First-principles data

gallium silicate model compound Si(OH)3-OGa(OH)2(H2O) undergoing Si–O cleavage by HF in aqueous medium, 3 additional explicit H₂O, etchant at 1 mol L⁻¹, associative reaction path
functional: ωB97M-V/SMD//B3LYP-D4
remark: this method missed its lab check; the metal has fewer neighbors than in many solids, so may react far more easily than its film; the metal may hold too few waters; forms with a further bridge, which can be much lower, were left out
continuum solvation part of the Gibbs energy barrier at 25 °C: -1.0 kJ/mol
thermal enthalpy part of the Gibbs energy barrier at 25 °C: -7.1 kJ/mol
entropic (-TΔS) part of the Gibbs energy barrier at 25 °C: 14.0 kJ/mol

aqueous oxidation of the Ge-Ge bond of GeH3-GeH3 (a cluster model of germanium) by H2O2, 3 additional explicit water molecules, 1 M etchant, single-step oxidation
functional: ωB97M-V/SMD//B3LYP-D4
remark: this method missed its lab check; ωB97M-V's barriers for Ge and SiGe are far above those from measured etch rates
continuum solvation part of the Gibbs energy barrier at 25 °C: 36.3 kJ/mol
zero-point part of the Gibbs energy barrier at 25 °C: -0.1 kJ/mol
thermal enthalpy part of the Gibbs energy barrier at 25 °C: 0.9 kJ/mol